Computed values

Within DFT (r2SCAN), the La-Sc-Ag compound LaSc2Ag (No. 123) is found to have a N(EF) of 1.01 per eV per atom.

Within DFT (r2SCAN), the zirconium titanium silicide ZrTi2Si (No. 63) is found to have an unscreened Drude plasma energy of 3.16 eV, a minimum unscreened ħω_p over polarizations of 2.01 eV, a lowest plasmon excitation energy of 6.08 eV, a plasmonic figure of merit −ε′/ε″ at 633 nm of 0.02, an αs (opaque sample) of 45 % and a T_vis of a 10 nm film of 26 %.

Ag2SnSe3 (Cmc21) was studied in r2SCAN+rVV10, where its cell volume per atom equals 27 Å³/atom.

Within hybrid DFT (HSE06), Ag6CrSiO8 (I41/amd) is found to have a calculated bandgap energy of 0.7 eV.